Computed values

GGA-PBE run on WAl [P4/mmm] finished: E_form = 0.10 eV per atom
PBE+D3(BJ) run on TaW2MoSe8 [P-6m2] finished: E_form = -0.65 eV per atom
rSCAN run on SrGe2Si2 [P-3m1] finished: E_form = -0.12 eV per atom
PET-OMat-S (machine-learned potential) run on AlCu3 [Pmm2] finished: E_form = -0.16 eV per atom [experiment: AlCu3 (phase not stated): formation enthalpy = -16.8 kcal/mol, or -0.182 eV/atom (298 K)]
r²SCAN run on TaW6Mo [P2/m] (remark: doubtful: it includes the strain energy of another functional's geometry) finished: E_form = -0.04 eV per atom
MACE-MPA-0 (machine-learned potential) run on RuCoGeAl [P4mm] finished: E_form = -0.41 eV per atom
r²SCAN run on Sr2NbTiO6 [P4/mmm] (remark: doubtful) finished: E_form = -3.33 eV per atom
GGA-PBEsol run on SrBaTi2O6 [P4/mmm] finished: E_form = -3.27 eV per atom
GGA-PBEsol run on YInAl2As4 [P4/mmm] finished: E_form = -0.41 eV per atom
GGA-PBE run on BaAl2ZrO6 [P4/mmm] finished: E_form = -2.85 eV per atom
GGA-PBE run on Ti2N2O [Cmc21] finished: E_form = -1.85 eV per atom
GGA-PBEsol run on TiMoRu2 [P4/mmm] finished: E_form = -0.26 eV per atom